Computed values

Calculations on Sc3NpS6 (P2_1/m, monoclinic) with r²SCAN yield an electron mass (along b) of 0.35 m_e, an electron mass (at 5° from the normal to the ab plane) of 1.4 m_e and an electron mass (at 5° from a) of 3.4 m_e.
Calculations on SrMg30TiO32 (P4/mmm, tetragonal) with r2SCAN+U yield an electron mass (in the ab plane) of 0.37 m_e and an electron mass (along c) of 0.36 m_e.
Calculations on LiGaOS (Pmc2_1, orthorhombic) with r²SCAN yield an electron mass (along a) of 0.27 m_e, an electron mass (along c) of 0.37 m_e and an electron mass (along b) of 0.41 m_e.
Calculations on KAgLaCl5 (C2/c, monoclinic) with r2SCAN+rVV10 yield an electron mass (at 3° from c) of 33 m_e.